{"compound": "Tm2O2Se (thulium oxyselenide)", "space_group": "P-3m1, No. 164", "method": "DFT (r2SCAN)", "volumetric mass density [g/cm^3]": 9.10, "energy relative to the most stable decomposition products [meV atom⁻¹]": -80}
{"compound": "Hg3O2Cl2", "space_group": "P2_1/c, No. 14", "method": "r2SCAN+rVV10", "volumetric mass density [g/cm^3]": 8.61, "energy relative to the most stable decomposition products [meV atom⁻¹]": -2, "E_coh [eV per atom]": 2.14, "experimental value": "density = 8.53 g/cm³ (black monoclinic)"}
{"compound": "MgCo2B2", "space_group": "Fddd, No. 70", "method": "DFT (r2SCAN)", "volumetric mass density [g/cm^3]": 5.06, "energy relative to the most stable decomposition products [meV atom⁻¹]": 73, "E_coh [eV per atom]": 4.85, "N(EF) [per eV per atom]": 0.08}
{"compound": "K2Ga2As2O7", "space_group": "Imm2, No. 44", "method": "r2SCAN+rVV10", "volumetric mass density [g/cm^3]": 3.46, "energy relative to the most stable decomposition products [meV atom⁻¹]": 30, "E_coh [eV per atom]": 4.46}
{"compound": "Sb2S3 (antimony trisulfide)", "space_group": "R-3m, No. 166", "method": "DFT (r2SCAN)", "volumetric mass density [g/cm^3]": 4.44, "E_coh [eV per atom]": 3.01, "experimental value": "Sb2S3 (Pnma): cohesive energy = 3.12 eV per atom (heats of formation); Sb2S3 (stibnite, Pnma): density = 4.5 g/cm³ (printed as specific gravity)"}
{"compound": "NaIn2Bi", "space_group": "Fm-3m", "method": "DFT (r2SCAN)", "volumetric mass density [g/cm^3]": 6.59, "E_coh [eV per atom]": 2.16, "N(EF) [per eV per atom]": 0.154}
{"compound": "BaTeO3", "space_group": "P21/m", "method": "r2SCAN+rVV10", "volumetric mass density [g/cm^3]": 5.67, "energy relative to the most stable decomposition products [meV atom⁻¹]": -23, "E_coh [eV per atom]": 4.81}
{"compound": "BaMg2P2", "space_group": "P-3m1, No. 164", "method": "r2SCAN+rVV10", "volumetric mass density [g/cm^3]": 3.31, "energy relative to the most stable decomposition products [meV atom⁻¹]": -120, "E_coh [eV per atom]": 3.72}
{"compound": "CaTc2Si2", "space_group": "I4/mmm, No. 139", "method": "DFT (r2SCAN)", "volumetric mass density [g/cm^3]": 5.58, "E_coh [eV per atom]": 5.28, "N(EF) [per eV per atom]": 0.496}
{"compound": "Mg2IrH2", "space_group": "Cmmm, No. 65", "method": "DFT (r2SCAN)", "volumetric mass density [g/cm^3]": 6.42, "energy relative to the most stable decomposition products [meV atom⁻¹]": -17, "E_coh [eV per atom]": 3.48, "N(EF) [per eV per atom]": 0.12}
{"compound": "TaNbCCl2", "space_group": "P3m1, No. 156", "method": "r2SCAN+rVV10", "volumetric mass density [g/cm^3]": 7.00, "E_coh [eV per atom]": 6.29, "N(EF) [per eV per atom]": 0.324}
{"compound": "LaBiSe", "space_group": "I4/mmm, No. 139", "method": "DFT (r2SCAN)", "volumetric mass density [g/cm^3]": 7.92, "E_coh [eV per atom]": 4.56, "N(EF) [per eV per atom]": 0.085}